Ga3Al3Sb2PAs3 in Cm, +3% uniaxial strain along [100], other dimensions held by r²SCAN => CBM effective mass 0.22 m_0
Mg2TeO5 in C2/c by GGA-PBEsol => CBM effective mass 0.41 m_0
C16H30Si2 in P-1, at 1.5 GPa by r²SCAN+D3(BJ) (remark: doubtful) => CBM effective mass 4.19 m_0
NiAs-type MgTe in P63/mmc, +4.5% biaxial strain in the (0001) plane by TPSS => CBM effective mass 0.28 m_0
triclinic GeSbF5 in P1 by r²SCAN+rVV10 (remark: doubtful) => CBM effective mass 1.38 m_0
orthorhombic SnGeO3 in Cmcm by GGA-PBEsol => CBM effective mass 0.52 m_0
tetragonal CsNa2SbSe4 in I-42m, uniaxial strain ∥ [100]: +0.8% by HSE => CBM effective mass 0.79 m_0
CaCd2S3 in C2/m, on the lattice of CaMg2S3 by r²SCAN => CBM effective mass 0.44 m_0
triclinic C4H8N10O8 in P-1, +3% biaxial strain parallel to (001), zero out-of-plane strain by HSE06+D3(BJ) (remark: doubtful) => CBM effective mass 5.68 m_0
β′-MoO3 in P2_1/c, at a pressure of 1.5 GPa by GGA-PBEsol => CBM effective mass 0.53 m_0
tetragonal Mg2AuAlTe4 in I-42m by GGA-PBEsol => CBM effective mass 0.11 m_0
trigonal YGeTaO6 in P312, (0001)-plane biaxial strain: -3% by DFT-LDA (remark: doubtful) => CBM effective mass 0.71 m_0
orthorhombic Au2Ga2Se3S in Fmm2 by r²SCAN => CBM effective mass 0.22 m_0
B3 MgSe, applied [001]–[110] shear of +3.38% by WC => CBM effective mass 0.18 m_0
C12H12CrO6 in R3, at 0.5 GPa by HSE06+D3(BJ) (remark: doubtful: the result may have an error that comes from the set-up or the analysis) => CBM effective mass 4.11 m_0
tetragonal Ta4Os2NiPdSn4 in I-4, (001)-plane biaxial strain: +1.5% by HSE => CBM effective mass 0.65 m_0